Computed values

| compound | system | functional | remark | binding energy offset of the ruthenium 3d5/2 photoemission peak from the substrate's own peak [eV] | Ru 3d5/2 BE shift from the substrate line (initial-state part only) [eV] | Ru 3d5/2 XPS shift due to final-state effects, measured from the substrate's own peak [eV] |
|---|---|---|---|---|---|---|
| clean RuAl(110) | surface Ru atom (bonded to 6 Al and 4 Ru, and to Cl and Hf of the adsorbate; 0.2 Å above the adsorbate-free surface's top heavy atom) beside reacted HfCl4 (split into Cl3Hf (on Al and Ru) and Cl (on Al and Ru)), coverage 1.00 × 10¹⁴ cm⁻² | r2SCAN ΔSCF on r2SCAN+rVV10 geometries | its lab check passed, but had no case like this; other products may be lower | 0.15 | 0.21 | -0.06 |